crystal	space group	system	method	remark	average Fermi velocity [10⁵ m/s]
BaSn2	P6/mmm	-	OFR2	doubtful	5.789
L1₂-ordered Pt3Ag	-	uniaxial [110] strain of +1%, laterally clamped	SCAN	-	4.139
InAs	P-6m2	-	AM05	doubtful	9.907
MgAg2Cd	P4/mmm	-	WC	doubtful	12.33